Q: What does r2SCAN give for La<sub>2</sub>GaP (lanthanum gallium phosphide) (Cmcm, #63)?
A: The thermal-conductivity-weighted median phonon mean free path at 300 K from r2SCAN BTE calculations is 35.3 nm, the relative weight of four-phonon processes in the scattering of heat-conducting phonons at 300 K (r2SCAN Boltzmann transport) is 7.4 % and the lattice thermal conductivity enhancement on isotopic purification at 300 K (r2SCAN) is 0.2 %.

Q: What does Boltzmann equation in PET-MAD, on a structure that the potential relaxed and DFT didn't give for LiYTe<sub>2</sub> (lithium yttrium telluride) (R-3m, #166) (temperature: 300)?
A: The mean relative phonon linewidth at 300 K (BTE, machine-learning potential) is 16.22 %.

Q: What does HSE06 give for Y2Sc2Ga2O (I4/mmm) (remark: without scattering by electrons; metallic, and in good metals electrons carry most of the heat; the lattice part leaves out scattering by electrons, so may be too high)?
A: The lattice thermal conductivity κ<sub>a</sub> at 300 K (Boltzmann transport, HSE06 hybrid functional) is 11.54 W m-1 K-1, the lattice contribution to the thermal conductivity along b at 300 K (Boltzmann transport, HSE06 hybrid functional) is 11.54 W m-1 K-1, the HSE06 lattice thermal conductivity κ<sub>lat</sub> in the c direction at 300 K from the phonon Boltzmann equation is 3.93 W m-1 K-1, the isotropic average of κ<sub>l</sub> at 300 K in the absence of isotopic disorder (HSE06 Boltzmann transport calculation) is 9.08 W m-1 K-1 and the κ<sub>L</sub> along the highest-κ<sub>L</sub> direction (BTE, HSE06, 300 K) is 11.54 W m-1 K-1.

Q: What does Meep, on r2SCAN+U with the gap of HSE06 give for FeV<sub>2</sub>O<sub>6</sub> (iron vanadium oxide) (C2/c, #15)?
A: The WGP extinction ratio at 193 nm is 24.7 dB and the wire grid polarizer transmission (193 nm) is 29 %.

Task: estimate the r2SCAN+rVV10 result for potassium trisulfide (Cmc2<sub>1</sub>, #36).
Answer: heat of formation -1.0 eV/atom
As measured, it has a formation enthalpy of -474 kJ/mol (orthorhombic).

Q: What does r2SCAN give for a (11-20)-oriented surface of TaGeSi (P3<sub>2</sub>12, #153)?
A: The electron work function is 4.3 eV.

Task: estimate the r2SCAN, with independent particles result for ZrFe<sub>6</sub>Ge<sub>6</sub> (zirconium iron germanide) (P6/mmm, #191).
Answer: imaginary part of the film's refractive index at 365 nm 2.65 and 365 nm refractive index (RI) of the film 3.28

Q: What does HSE06 give for TlAcO<sub>3</sub> (thallium actinium oxide) (P2<sub>1</sub>/m, #11)?
A: The calculated band gap is 2.5 eV.

Task: estimate the r2SCAN result for AuSnTe (Pca21).
Answer: middle principal plasma frequency normalised by the highest 0.94, solar absorptivity of a planar surface 42 %, light transmittance τ<sub>v</sub> of a layer of thickness 10 nm under daylight illumination 19 %, −Re(ε)/Im(ε) at a wavelength of 633 nm 0.00, spectral reflectance at 633 nm 58 % and 633 nm reflectivity contrast between light polarizations 3 points

Task: estimate the perturbation theory (r2SCAN) result for 2H β-gallium selenide.
Answer: high-frequency dielectric constant used as input to AMSET 6.8

Q: What does r2SCAN+rVV10 give for ScCuIn2 (I4/mmm)?
A: The heat of formation is -0.4 eV/atom.

Task: estimate the HSE06 result for Cu(NH3)2(C2N3)2 (P21/c).
Answer: calculated band gap 3.9 eV

Q: What does a learned potential give for Ag2 Mg1 Si1 Te4 (I-4) (pair: Ag Mg)?
A: The lowest energy to swap two atoms with a machine-learned force field (MLFF-optimized cells, not reoptimized by DFT) is 0.28 eV and the lowest alternative site-ordering energy with the crystal as zero, by MLIP on cells optimised with the MLIP and not DFT (smallest cells, or any cell when clearly below zero) is 12 meV per atom.

Task: estimate the r2SCAN result for hafnium monosulfide (Fm-3m, #225).
Answer: volumetric mass density 10.25 g/cm3, energy relative to the most stable decomposition products 445 meV per atom, cohesive energy per atom 5.90 eV/atom and electronic DOS g(E<sub>F</sub>) 0.58 per eV per atom

Task: estimate the r2SCAN result for potassium hexafluorogallate (Fm-3m, #225).
Answer: volumetric mass density 3.04 g/cm3, energy relative to the most stable decomposition products 24 meV per atom and cohesive energy per atom 4.10 eV/atom

Task: estimate the r2SCAN+rVV10 result for CsHgI<sub>3</sub> (cesium mercury iodide) (C2/m, #12).
Answer: volumetric mass density 5.23 g/cm3, energy relative to the most stable decomposition products 8 meV per atom and cohesive energy per atom 2.09 eV/atom